Computed values

Co2Ni8Zn (#12) / r²SCAN / density of electronic states g(E) within roughly 0.4 eV on either side of the Fermi level 0.926 states/eV per atom / spin polarisation near the Fermi level -67.57 % / Voigt–Reuss–Hill shear modulus 96.56 GPa / VRH-averaged elastic modulus E 250.8 GPa / maximum local spin moment 2.014 μ_B / Poisson's ratio νH in the Hill approximation 0.299
Pt4Se10Sn (#164), neutral Pt self-interstitial, supercell of 45 atoms / r²SCAN+rVV10 (remark: doubtful: the cells may differ in a second way, such as a distortion that only some of them made, so their differences needn't come from the stated change) / density of electronic states g(E) within roughly 0.4 eV on either side of the Fermi level 0.224 states/eV per atom
AuNb6Rh (#200), neutral Rh antisite on the Au site, supercell of 32 atoms / HSE06 / density of electronic states g(E) within roughly 0.4 eV on either side of the Fermi level 0.749 states/eV per atom
Ti2Ru3Ni2Al3 (P4mm), neutral Ni vacancy (next to 8 Al, 4 Ni and 2 Ru), 40-atom cell / r²SCAN / density of electronic states g(E) within roughly 0.4 eV on either side of the Fermi level 0.398 states/eV per atom
pyrite-type iridium oxide / PBEsol / density of electronic states g(E) within roughly 0.4 eV on either side of the Fermi level 0.618 states/eV per atom
InNi5Se (#123), Br at the Se position, 1-in-4 replacement / PBEsol / density of electronic states g(E) within roughly 0.4 eV on either side of the Fermi level 0.667 states/eV per atom
N3NbTiZr (#107) / LDA / density of electronic states g(E) within roughly 0.4 eV on either side of the Fermi level 0.387 states/eV per atom
AlHfPt5 (#123), Ni at the Pt position (11-fold site), 1-in-20 replacement / r²SCAN+rVV10 / density of electronic states g(E) within roughly 0.4 eV on either side of the Fermi level 0.349 states/eV per atom
Cu3Mg2Zn (#194) / r²SCAN / density of electronic states g(E) within roughly 0.4 eV on either side of the Fermi level 0.332 states/eV per atom
In5Sr (#191), neutral Sr antisite on the In site (14-fold site), supercell of 36 atoms / BEEF-vdW (remark: doubtful) / density of electronic states g(E) within roughly 0.4 eV on either side of the Fermi level 0.551 states/eV per atom
orthorhombic Pt3Si, As at the Si position, 1-in-8 replacement / PBEsol / density of electronic states g(E) within roughly 0.4 eV on either side of the Fermi level 0.315 states/eV per atom
L12 Pt3In (Pm-3m), Mg substituting for In, 1 in 8 / r²SCAN / density of electronic states g(E) within roughly 0.4 eV on either side of the Fermi level 0.686 states/eV per atom